Computed values

DFT (r2SCAN) run on InP (F-43m), Li_i at the In core of the perfect 60° dislocation, Burgers vector 1/2⟨110⟩, line along ⟨110⟩, glide plane (111), core structure: glide set, with a 5/7 ring and a single period, one defect per 16.7 Å of line finished: d_min(Li–X) in bulk, X = any neighboring atom, charge state +1 = 2.54 Å, net charge on the lithium atom from Löwdin population analysis, for the bulk defect with total charge +1 = 0.75 e